First-principles data

r2SCAN+rVV10 predicts that the band of the Si-O stretch of OH bonded to Si (mixed with the bend of OH bonded to Si; motion of the slab's own bonds; the higher in wavenumber of 2 such; 6 modes per cell) at the reacting site before the step O-HfCl3* + Me2NNH2 → O-HfCl2(NHNMe2)* + HCl (earlier: HfCl4 binds at O-H and loses Cl as HCl) on α-cristobalite SiO2(101) with 4.9 single silanols per nm² (1.6 nm² cell) (remark: such values missed their lab check in r2SCAN+rVV10) has a lower end of the band's harmonic frequency range of 906 cm⁻¹, a highest harmonic frequency in the band of 991 cm⁻¹, a harmonic wavenumber ν̃ probed by a surface-normal electric field of 923 cm⁻¹ and a harmonic wavenumber ν̃ probed by an in-plane electric field of 950 cm⁻¹.